First-principles data

With LDA, we obtain for orthorhombic Pca2₁ HfO2 ((101) thin film under -2% epitaxial strain, equal biaxial, single-domain, Cartesian 1 along the longest lattice vector, 3 along +P with fluorite as the zero of polarization) (remark: not checked against measurements) a C44 of 102 GPa, a C55 of 111 GPa and a C66 of 157 GPa. Calculations on the reaction RhHCl2(g) + e⁻ → RhCl2(g) + H⁻(g) with ωB97M-V//ωB97X-D3(BJ) (remark: not checked against measurements; a ground state's spin is unsure) yield a thermodynamic threshold (T = 0 K) of 1.48 eV. Calculations on (cyclopentadienyl)tris(dimethylamido)hafnium adsorbed on a full inhibitor layer of 1,3-dimethylimidazol-2-ylidene (bound by IMe → C5H7N2* + ½ H2; 3.4 per nm²) on clean Cu(111) (1.48 nm² periodic slab model) with transition-state theory on optB88-vdW//r2SCAN+rVV10 (remark: not checked against measurements; with estimated vibrations) yield an Arrhenius activation energy for molecular desorption (250 °C) of 0.91 eV, a log10 k_des (k_des in s⁻¹) for desorption of the intact molecule at 150 °C of 8.2, a log10 k_des (k_des in s⁻¹) for desorption of the intact molecule at 250 °C of 10.3 and a log10 k_des (k_des in s⁻¹) for desorption of the intact molecule at 350 °C of 11.7. With RPBE-D3//r2SCAN+rVV10, we obtain for HfCp2Me2 adsorbed on amorphous SiO2 with 4.1 Si-CH3 per nm² (non-dissociative adsorption, θ = 0.69 nm⁻²) (remark: not checked against measurements; one small patch, and a learned potential made the glass) an E_slab+ads − E_slab − E_ads,free of -0.68 eV. Calculations on the polar Pca2₁ phase of Hf0.5Zr0.5O2 with 6.25 cat.% Ho and compensating vacancies on 1.56% of O sites (zero stress, one Hf15Zr15Ho2O63 special quasirandom structure (SQS)) with r2SCAN+rVV10 yield a mean static relative permittivity at constant strain of 22.8, a κ along the long axis a (static, fixed strain) of 19.8, a static dielectric constant along b at fixed strain of 24.1 and a static dielectric tensor component ε_33 at fixed strain, with 3 along the polar axis c of 24.6. With HSE06, we obtain for Mn migration by the interstitial mechanism in wurtzite ZnO (space group P63mc) (path: the lowest for long-range travel, charge +2) (remark: not checked against measurements) a migration energy barrier of 0.65 eV. Calculations on F substituting for O at the 180° domain wall on (100) in tetragonal PbTiO3 (film lattice parameters a and b pinned to SrTiO3, defect charge +1, on site (0.5, 0.5, 0) of the non-polar prototype cell, one defect in every 65 Å² of wall plane) with r2SCAN+rVV10 yield a distance from F to its nearest bonded neighbour at the lowest-energy domain-wall site of 2.20 Å, an AIM charge of F (Bader partitioning) at its optimal site at the domain wall of -0.83 e, a shortest F bond length in the preferred domain of 2.00 Å and a net atomic charge of F from Bader analysis, preferred domain of -0.81 e. With PBEsol on r2SCAN+rVV10 geometries, we obtain for a freestanding GaN thin film with (100) surfaces and 8 cation layers derived from the Fm-3m rocksalt structure (adsorbate-free) (remark: not checked against measurements) a surface energy per unit area (mean of both faces) of 1.05 J m-2, a ΔE vs. bulk WZ (P63mc) of 1018.5 meV per cation, an energy of the crystal that it was cut from relative to the bulk wurtzite (P63mc) phase of 873.2 meV per cation and an absolute difference in E_vac between the top and bottom surfaces of 0.00 eV.